Relaxed structures from a DFT study of these cases:
- a Si dangling bond (backed by two Si and one Ge) with As in place of the Si near the interface of SiO2 on Si0.5Ge0.5(001) strained to Si
- a Si dangling bond (backed by two Si and one Ge) near the interface of SiO2 on Si0.5Ge0.5(001) strained to Si

They can include metastable forms and reference structures, such as a clean host or a free molecule. Learned potentials proposed many of the starting structures, and made any amorphous part.

A periodic cell (AsGe44H5O69Si88, charge +2), relaxed in r2SCAN:
207
Lattice="10.8886 0 0 0 10.8886 0 0.5626 0.159 30.5215" pbc="T T T"
O 2.867 8.153 0.144
O 8.361 2.684 0.266
As 7.444 7.259 0.484
Si 4.376 4.132 0.588
Si 1.69 7.076 0.553
Si 3.956 9.307 0.598
Si 1.296 1.212 0.657
Si 7.276 1.54 0.736
Si 9.093 9.06 0.714
Si 9.428 3.812 0.824
Si 2.8 5.389 1.861
Ge 0.117 8.214 1.938
Ge 5.665 8.209 1.922
Ge 5.699 2.791 2.028
Si 8.297 5.549 1.992
Si 2.812 10.872 1.977
Ge 0.114 2.64 2.137
Si 8.276 10.807 2.1
Ge 4.211 1.381 3.338
Ge 4.219 6.755 3.271
Si 1.532 4.075 3.373
Si 7.006 4.164 3.428
Ge 9.719 6.791 3.421
Si 1.482 9.544 3.384
Ge 9.633 1.264 3.513
Si 6.891 9.542 3.465
Si 2.881 8.172 4.725
Si 2.884 2.756 4.787
Si 8.319 2.765 4.831
Ge 0.179 5.389 4.844
Ge 5.557 5.432 4.827
Si 8.312 8.186 4.801
Ge 0.147 10.801 4.912
Ge 5.533 10.893 4.853
Ge 1.544 1.369 6.208
Ge 6.964 1.389 6.221
Si 4.196 4.082 6.216
Si 9.665 4.063 6.233
Ge 1.577 6.807 6.194
Ge 6.973 6.815 6.212
Si 4.158 9.51 6.196
Si 9.617 9.488 6.258
Si 8.308 5.403 7.625
Ge 0.159 8.162 7.641
Ge 5.572 8.209 7.635
Si 2.846 10.847 7.633
Si 8.292 10.869 7.648
Ge 0.154 2.734 7.665
Ge 5.588 2.769 7.655
Si 2.878 5.42 7.65
Ge 4.184 1.36 9.007
Si 1.548 4.075 9.041
Ge 9.653 6.768 9.025
Si 1.515 9.523 9.04
Si 6.948 9.545 9.041
Ge 9.635 1.349 9.064
Si 6.986 4.092 9.05
Ge 4.208 6.808 9.058
Si 8.299 8.167 10.408
Si 2.888 2.743 10.462
Si 8.304 2.753 10.491
Ge 5.611 5.419 10.487
Ge 11.041 5.383 10.465
Si 2.855 8.205 10.472
Ge 11.03 10.841 10.489
Ge 5.557 10.893 10.46
Si 9.6 9.48 11.82
Ge 1.563 1.354 11.859
Ge 6.912 1.404 11.883
Si 4.226 4.072 11.87
Si 9.666 4.069 11.886
Ge 1.544 6.775 11.856
Ge 7.01 6.814 11.879
Si 4.173 9.573 11.86
Ge 10.958 8.113 13.232
Ge 5.586 8.245 13.228
Si 8.222 10.803 13.19
Ge 11.07 2.724 13.289
Si 2.917 5.411 13.28
Si 8.348 5.417 13.312
Si 2.869 10.89 13.346
Ge 5.562 2.796 13.398
Ge 9.599 1.25 14.516
Ge 4.268 6.85 14.646
Si 1.463 9.442 14.566
Si 1.594 4.073 14.668
Si 6.92 9.542 14.689
Ge 4.173 1.396 14.839
Si 7.022 4.151 14.763
Ge 9.646 6.778 14.784
Si 10.938 10.722 15.88
Si 8.38 2.66 15.994
Si 2.803 8.169 15.992
Ge 11.135 5.381 16.121
Ge 5.822 5.718 16.148
Si 8.27 8.238 16.109
Si 3.026 2.995 16.249
Ge 5.621 10.887 16.201
O 1.082 0.91 16.551
Si 10.085 3.606 17.276
Si 4.241 4.601 17.388
Si 1.835 6.583 17.426
Si 3.98 9.604 17.378
Si 9.45 9.753 17.401
Si 7.319 1.166 17.451
Si 0.809 1.989 17.738
O 2.303 2.646 17.727
Ge 6.956 7.182 17.801
O 3.075 5.635 17.924
O 8.417 10.927 17.925
H 3.059 10.563 18.05
H 9.661 4.002 18.629
O 6.813 2.006 18.746
O 5.029 3.967 18.655
O 1.119 7.212 18.737
O 10.009 8.957 18.714
Si 5.346 8.56 18.916
O 11.217 1.158 19.034
Si 6.337 3.403 19.417
O 7.563 4.474 19.417
O 9.608 6.412 19.477
Si 10.649 7.668 19.481
Si 8.031 6.019 19.68
O 5.943 9.861 19.732
O 4.767 7.527 20.049
Si 10.944 1.227 20.633
O 5.873 3.117 20.915
O 9.355 1.181 20.994
O 11.054 8.138 20.968
O 0.704 2.613 21.113
Si 5.654 10.42 21.24
O 4.662 0.801 21.29
O 7.752 6.321 21.255
O 0.725 10.776 21.266
O 3.279 2.99 21.515
Si 4.571 7.676 21.663
Si 4.727 2.351 21.761
O 7.059 10.903 21.843
O 1.598 4.982 21.883
Si 10.951 9.446 21.922
Si 1.791 3.362 22.043
O 3.043 7.284 22.004
Si 8.612 0.268 22.126
O 4.95 9.205 22.057
O 9.371 9.727 22.163
O 5.528 6.674 22.482
Si 7.021 6.107 22.697
Si 2.334 6.078 22.819
O 6.995 4.55 23.158
O 5.217 2.523 23.295
O 0.799 9.165 23.321
O 1.498 2.83 23.537
O 8.746 0.998 23.553
O 3.482 5.246 23.604
O 1.352 6.684 23.942
O 7.717 6.969 23.875
Si 6.21 3.502 24.126
H 1.949 3.231 24.287
Si 0.676 8.047 24.479
O 10.033 7.723 24.783
Si 8.096 1.214 25.007
O 7.211 2.568 24.984
Si 3.916 5.123 25.144
O 5.337 4.369 25.181
Si 8.589 7.206 25.215
O 7.199 10.796 25.407
O 2.735 4.212 25.798
O 4.031 6.576 25.833
O 1.367 8.589 25.82
O 9.32 1.423 26.046
O 8.706 5.794 26.023
O 7.962 8.353 26.181
O 5.441 8.833 26.197
Si 6.892 9.547 26.399
H 2.805 10.606 26.375
O 0.77 2.663 26.67
Si 4.553 7.667 26.907
Si 2.151 9.428 26.952
Si 2.051 3.547 27.096
Si 10.164 2.224 27.154
O 9.379 3.605 27.516
Si 8.986 5.186 27.494
O 3.275 8.412 27.577
O 3.16 2.608 27.802
O 5.334 4.161 27.922
O 6.938 10.168 27.909
O 5.433 6.848 28.011
O 1.658 4.74 28.109
O 1.107 9.933 28.096
O 5.42 1.463 28.249
O 10.221 6.037 28.156
O 10.36 1.179 28.397
O 7.643 5.374 28.376
Si 4.598 2.83 28.491
Si 6.051 5.468 28.586
Si 6.187 0.23 28.968
Si 0.604 5.535 29.024
Si 11.005 10.74 29.077
O 9.88 9.713 29.675
O 1.429 6.729 29.753
O 5.122 10.216 29.806
O 7.272 0.903 29.964
H 2.412 2.217 30.124
O 4.406 3.127 30.086
O 10.906 4.511 30.125
O 5.742 5.391 30.195
O 0.89 0.281 30.44

A periodic cell (AsGe44H5O69Si88), relaxed in HSE06:
207
Lattice="10.8886 0 0 0 10.8886 0 0.5626 0.159 30.5215" pbc="T T T"
O 2.884 8.144 0.16
O 8.365 2.687 0.287
As 7.471 7.274 0.534
Si 4.39 4.145 0.63
Si 1.706 7.074 0.597
Si 3.964 9.297 0.642
Si 1.317 1.212 0.701
Si 7.28 1.547 0.775
Si 9.114 9.069 0.762
Si 9.424 3.811 0.867
Si 2.809 5.392 1.881
Si 8.307 5.55 2.026
Ge 0.135 8.212 1.964
Ge 5.677 8.209 1.955
Si 2.812 10.855 2.01
Ge 5.71 2.797 2.054
Si 8.273 10.811 2.114
Ge 0.115 2.637 2.164
Ge 4.226 6.753 3.307
Ge 4.214 1.379 3.363
Si 1.544 4.074 3.4
Si 1.487 9.539 3.432
Ge 9.631 1.257 3.546
Si 7.015 4.17 3.469
Ge 9.728 6.792 3.453
Si 6.9 9.546 3.496
Si 2.887 8.171 4.736
Si 2.892 2.758 4.795
Si 8.328 2.765 4.837
Ge 5.557 5.426 4.846
Si 8.32 8.191 4.807
Ge 0.186 5.384 4.859
Ge 0.148 10.803 4.929
Ge 5.534 10.891 4.868
Ge 1.551 1.376 6.227
Ge 6.971 1.393 6.237
Si 4.194 4.076 6.245
Ge 1.585 6.809 6.215
Ge 6.98 6.82 6.227
Si 4.157 9.506 6.217
Si 9.667 4.059 6.254
Si 9.617 9.485 6.281
Si 2.876 5.417 7.649
Si 8.307 5.4 7.617
Ge 0.159 8.164 7.638
Ge 5.579 8.211 7.632
Si 2.844 10.847 7.626
Si 8.293 10.867 7.643
Ge 0.16 2.737 7.665
Ge 5.592 2.768 7.654
Ge 4.186 1.353 9.012
Ge 9.655 6.762 9.027
Si 1.516 9.524 9.045
Si 6.952 9.548 9.05
Ge 9.635 1.347 9.068
Si 1.549 4.078 9.053
Si 6.991 4.092 9.057
Ge 4.209 6.807 9.062
Si 2.891 2.743 10.44
Si 8.303 8.168 10.386
Ge 5.556 10.89 10.447
Si 8.306 2.754 10.471
Ge 5.61 5.415 10.468
Ge 11.037 5.381 10.452
Si 2.856 8.208 10.451
Ge 11.028 10.838 10.473
Ge 1.566 1.355 11.848
Ge 1.542 6.78 11.846
Si 9.597 9.478 11.811
Ge 6.915 1.403 11.877
Si 4.223 4.069 11.859
Si 9.662 4.067 11.879
Ge 7.011 6.816 11.864
Si 4.168 9.572 11.852
Si 2.915 5.41 13.247
Ge 10.958 8.119 13.209
Ge 5.584 8.244 13.191
Si 8.222 10.798 13.168
Ge 11.07 2.726 13.253
Si 8.342 5.415 13.28
Si 2.867 10.886 13.319
Ge 5.557 2.794 13.37
Ge 9.609 1.245 14.493
Si 1.594 4.074 14.639
Ge 4.268 6.849 14.619
Si 1.462 9.446 14.555
Si 7.019 4.15 14.733
Si 6.912 9.537 14.663
Ge 4.169 1.393 14.822
Ge 9.637 6.779 14.755
Si 8.372 2.656 15.946
Si 10.933 10.718 15.857
Si 2.804 8.166 15.963
Ge 11.132 5.383 16.071
Ge 5.818 5.712 16.115
Si 8.251 8.229 16.073
Si 3.012 2.993 16.21
Ge 5.617 10.882 16.171
O 1.069 0.87 16.594
Si 10.076 3.608 17.22
Si 4.229 4.597 17.344
Si 9.429 9.745 17.349
Si 7.319 1.166 17.406
Si 1.829 6.574 17.383
Si 3.982 9.596 17.358
Si 0.796 2.005 17.715
O 2.286 2.656 17.694
Ge 6.942 7.178 17.78
O 3.068 5.631 17.894
O 8.414 10.929 17.891
H 3.066 10.55 18.039
O 5.022 3.967 18.618
H 9.637 4.016 18.565
O 6.816 2.014 18.705
O 1.104 7.197 18.698
O 9.994 8.945 18.665
Si 5.339 8.555 18.898
O 11.212 1.239 19.057
Si 6.326 3.402 19.375
O 7.548 4.474 19.418
Si 10.639 7.668 19.432
O 9.598 6.415 19.476
Si 8.02 6.021 19.661
O 5.936 9.849 19.733
O 4.764 7.534 20.052
Si 10.93 1.256 20.642
O 5.848 3.105 20.872
O 11.056 8.157 20.913
O 9.343 1.198 21.012
O 0.678 2.62 21.189
O 7.755 6.31 21.248
Si 5.648 10.414 21.228
O 0.708 10.792 21.249
O 4.653 0.792 21.284
O 3.264 2.976 21.522
Si 4.721 2.345 21.735
Si 4.581 7.68 21.658
O 7.049 10.903 21.837
O 1.605 4.978 21.923
Si 10.938 9.449 21.875
O 3.059 7.275 22.013
Si 8.602 0.259 22.117
Si 1.794 3.359 22.081
O 4.945 9.21 22.06
O 9.358 9.72 22.119
O 5.548 6.696 22.486
Si 7.035 6.112 22.691
Si 2.344 6.086 22.84
O 6.981 4.558 23.157
O 5.223 2.522 23.263
O 0.777 9.166 23.278
O 8.744 0.948 23.562
O 1.536 2.834 23.581
O 3.484 5.26 23.634
O 1.354 6.711 23.942
O 7.747 6.954 23.875
Si 6.204 3.494 24.108
H 1.968 3.256 24.328
Si 0.675 8.078 24.462
O 10.04 7.751 24.793
O 7.214 2.558 24.947
Si 8.102 1.209 25.011
O 5.325 4.331 25.178
Si 3.923 5.117 25.169
Si 8.601 7.218 25.222
O 7.202 10.808 25.445
O 2.73 4.231 25.827
O 4.073 6.567 25.845
O 1.384 8.651 25.775
O 9.333 1.456 26.027
O 8.738 5.818 26.04
O 7.958 8.367 26.173
O 5.446 8.835 26.233
Si 6.892 9.557 26.435
H 2.833 10.621 26.417
O 0.782 2.67 26.697
Si 4.559 7.662 26.932
Si 2.151 9.44 26.956
Si 2.057 3.558 27.133
Si 10.17 2.23 27.162
O 9.384 3.614 27.508
Si 9.003 5.197 27.511
O 3.257 8.395 27.559
O 3.18 2.628 27.819
O 5.361 4.159 27.938
O 6.931 10.177 27.937
O 5.429 6.841 28.034
O 1.655 4.741 28.142
O 1.085 9.928 28.077
O 10.239 6.034 28.175
O 5.414 1.46 28.28
O 10.349 1.161 28.376
O 7.649 5.391 28.368
Si 4.614 2.839 28.525
Si 6.062 5.467 28.616
Si 6.186 0.235 29.015
Si 0.608 5.535 29.072
Si 11.01 10.742 29.089
O 9.904 9.724 29.712
O 1.441 6.719 29.79
O 5.13 10.216 29.844
O 7.271 0.921 29.987
O 4.421 3.153 30.103
H 2.481 2.229 30.206
O 10.89 4.513 30.15
O 5.764 5.389 30.213
O 0.935 0.316 30.401
